| Formula | Space group | Case | Functional | Hole effective mass mh* harmonically averaged over directions [m_0] |
|---|---|---|---|---|
| C2H3N | #14 | 3 GPa | r2SCAN+D3(BJ)-ATM | 3.097 |